{"formula": "CdH12TeO9", "sg": "R3", "case": "at 3 GPa", "xc": "HSE", "remark": "doubtful", "hole mass (harmonic mean over directions) [m_e]": 4.786}
{"formula": "InGa6As7", "sg": "R3m", "case": "on the lattice of InGa6P7", "xc": "GGA-PBEsol", "hole mass (harmonic mean over directions) [m_e]": 0.197}